Calculated properties

At the HSE06 with spin–orbit coupling level, electron carriers in cubic HfO₇P₂ (space group Pa3̄) shows a Seebeck coefficient at 900 K (doping 1e+18 per cm³) of -719 μV/K, a Seebeck coefficient at 900 K (doping 1e+19 per cm³) of -521 μV/K, a Seebeck coefficient at 900 K (doping 1e+20 per cm³) of -324 μV/K and a Seebeck coefficient at 900 K (doping 1e+21 per cm³) of -133 μV/K. According to HSE06 with spin–orbit coupling, p-type carriers in S₂Sc₂Te (space group Immm) has a Seebeck coefficient at 900 K (doping 1e+18 per cm³) of 556 μV/K, a Seebeck coefficient at 900 K (doping 1e+19 per cm³) of 361 μV/K, a Seebeck coefficient at 900 K (doping 1e+20 per cm³) of 193 μV/K and a Seebeck coefficient at 900 K (doping 1e+21 per cm³) of 103 μV/K. According to r²SCAN with spin–orbit coupling, p-type carriers in CaLa₂O₆Pt (space group P2₁/c) (remark: The holes are so heavy that they may hop rather than move in bands, which the calculation assumes) has a Seebeck coefficient at 900 K (doping 1e+18 per cm³) of 822 μV/K, a Seebeck coefficient at 900 K (doping 1e+19 per cm³) of 623 μV/K, a Seebeck coefficient at 900 K (doping 1e+20 per cm³) of 425 μV/K and a Seebeck coefficient at 900 K (doping 1e+21 per cm³) of 225 μV/K. According to HSE06 with spin–orbit coupling, electrons in Al2TiO5 (space group Cmc21) has a Seebeck coefficient at 900 K (doping 1e+18 per cm³) of -822 μV/K, a Seebeck coefficient at 900 K (doping 1e+19 per cm³) of -624 μV/K, a Seebeck coefficient at 900 K (doping 1e+20 per cm³) of -426 μV/K and a Seebeck coefficient at 900 K (doping 1e+21 per cm³) of -226 μV/K. At the r²SCAN with spin–orbit coupling level, electron carriers in B₂Ir₂Zn (space group I4/mmm) (remark: The undoped crystal's own electrons and holes change the coefficient by 10 μV/K or more up to 10²¹ per cm³ at 300 K, up to 10²¹ at 600 K and up to 10²¹ at 900 K, and the second set's often at heavier doping and lower temperature too. Those values, of which some even have their sign reversed, hang on the overlap, and on giving electrons and holes the same relaxation time. r2SCAN can close a real gap. HSE06 gives these bands no gap) shows a Seebeck coefficient at 900 K (doping 1e+18 per cm³) of 7 μV/K, a Seebeck coefficient at 900 K (doping 1e+19 per cm³) of 7 μV/K, a Seebeck coefficient at 900 K (doping 1e+20 per cm³) of 5 μV/K and a Seebeck coefficient at 900 K (doping 1e+21 per cm³) of -13 μV/K. According to HSE06 with spin–orbit coupling, electron carriers in GeN₄SrY₂ (space group Cmcm) has a Seebeck coefficient at 900 K (doping 1e+18 per cm³) of -556 μV/K, a Seebeck coefficient at 900 K (doping 1e+19 per cm³) of -360 μV/K and a Seebeck coefficient at 900 K (doping 1e+20 per cm³) of -178 μV/K. According to r²SCAN with spin–orbit coupling, holes in Sc2Rh5SiB2 (space group P4/mbm) (remark: The undoped crystal's own electrons and holes change the coefficient by 10 μV/K or more up to 10²¹ per cm³ at 300 K, up to 10²¹ at 600 K and up to 10²¹ at 900 K, and the second set's often at heavier doping and lower temperature too. Those values, of which some even have their sign reversed, hang on the overlap, and on giving electrons and holes the same relaxation time. r2SCAN can close a real gap. HSE06 gives these bands no gap) has a Seebeck coefficient at 900 K (doping 1e+18 per cm³) of -32 μV/K, a Seebeck coefficient at 900 K (doping 1e+19 per cm³) of -32 μV/K, a Seebeck coefficient at 900 K (doping 1e+20 per cm³) of -33 μV/K and a Seebeck coefficient at 900 K (doping 1e+21 per cm³) of -38 μV/K. At the HSE06 with spin–orbit coupling level, electron carriers in BaO₂Sr (space group P4/mmm) shows a Seebeck coefficient at 900 K (doping 1e+18 per cm³) of -656 μV/K, a Seebeck coefficient at 900 K (doping 1e+19 per cm³) of -458 μV/K, a Seebeck coefficient at 900 K (doping 1e+20 per cm³) of -264 μV/K and a Seebeck coefficient at 900 K (doping 1e+21 per cm³) of -99 μV/K.